DFT results

| Compound | Method | Shortest bond from adsorbate C to surface Cu [Å] | Longest C-C bond length within the adsorbate [Å] |
|---|---|---|---|
| cyclo[CCHCH2CHCHCHCHCH] adsorbed on Cu(111) | rev-vdW-DF2 | 2.00 | 1.52 |